DFT results

We ran PBEsol on HSE06 geometries on the gallium–nitrogen complex (Ga(Si)–N(O)) in low quartz (SiO2) (charge +1, spin 1/2, about C1 symmetry, nucleus: O with 1 Si at 1.60 Å and 1 Ga at 1.77 Å, 2.67 Å from the atom with the most spin) and found that its isotropic ¹⁷O hyperfine coupling a is -7.51 MHz, its axial ¹⁷O hyperfine coupling b (A∥ = a + 2b) is -2.23 MHz, its quadrupole coupling eQVzz/h of ¹⁷O is -4.60 MHz and its net spin on the atom (in its Voronoi cell) is 0.014 electrons.